First-principles data

compound & symmetry & method & result \\
\hline
Ti$_4$C (titanium carbide) & No. 166 & r2SCAN & volume 15.1 Å³ per atom \\
Hf-Ga compound Hf$_5$Ga$_6$ & No. 65 & r2SCAN & states at the Fermi level per eV per atom of its element (Hf 5d) 0.79; states at the Fermi level per eV per atom of its element (Ga 4s) 0.006; states at the Fermi level per eV per atom of its element (Ga 4p) 0.13 \\
Ta-Mn-Ru compound Ta$_2$MnRu & No. 225 & r2SCAN & shear modulus 105 GPa; Young's modulus 278 GPa; Poisson ratio 0.32; density 14.4 g/cm³; hydrostatic bulk modulus 263 GPa; universal anisotropy index 0.04 \\
Ba-Mg-Ag compound Ba$_2$Mg$_{16}$Ag & No. 160 & r2SCAN & volume 26.1 Å³ per atom \\
KCo2ScF8 & C2/m & HSE06 & sizes of the largest moments within atomic spheres (Co) 2.61 μB \\
V-Ni-Rh compound V$_4$Ni$_5$Rh$_4$ & No. 87 & r2SCAN & states at the Fermi level 0.99 per eV per atom \\
Y-Ni-In compound Y$_3$NiIn$_5$ & No. 189 & r2SCAN & states at the Fermi level 0.29 per eV per atom \\
Ba2Sr4Ca3 & C2/m & r2SCAN & calculated band gap 0.00 eV \\
La$_2$Pd$_3$PtAs$_4$ (lanthanum palladium platinum arsenide) & No. 115 & r2SCAN & states at the Fermi level per eV per atom of its element (La 5d) 0.32; states at the Fermi level per eV per atom of its element (La 4f) 0.085; states at the Fermi level per eV per atom of its element (Pd 4d) 0.22; states at the Fermi level per eV per atom of its element (Pt 5d) 0.33; states at the Fermi level per eV per atom of its element (As 4s) 0.025; states at the Fermi level per eV per atom of its element (As 4p) 0.29 \\
Ba$_3$CaMo$_2$O$_9$ (barium calcium molybdenum oxide) & No. 5 & r²SCAN+U & elastic constant (C11) 217 GPa; elastic constant (C12) 68.2 GPa; elastic constant (C13) 70.6 GPa; elastic constant (C22) 215 GPa; elastic constant (C23) 75.7 GPa; elastic constant (C33) 201 GPa \\
InAs (indium arsenide) & No. 136 & r²SCAN+SOC & valence spin splitting 0.00 meV; valence spin splitting coefficient α 0.00 eV Å; conduction spin splitting 0.00 meV; conduction spin splitting coefficient α 0.00 eV Å \\
Pd-Cu-Ga compound PdCu$_3$Ga$_8$ & No. 221 & r2SCAN & bulk modulus 96 GPa \\